Q: What does RPBE give for Cu self-diffusion along the Σ5 (210)[001] symmetrical tilt grain boundary in face-centred cubic Cu (remark: the same calculation in r2SCAN missed its lab check)?
A: The vacancy formation energy Ev^f (Cu) is 0.36 eV and the Cu self-interstitial formation energy is 0.27 eV.